First-principles data

According to PBEsol ΔSCF on r²SCAN+rVV10 geometries, a Cl atom (bonded to Mo; Cl-Mo 2.56 Å) of intact adsorbed MoO2Cl2 on GaN(10-10), with one NH2 on each top Ga and one H on each top N (coverage 1.01 per nm²) (remark: not checked against measurements) has a core-level Cl 2p3/2 binding-energy shift (relative to Cl bonded to Mo in gaseous MoO2Cl2) of -4.43 eV.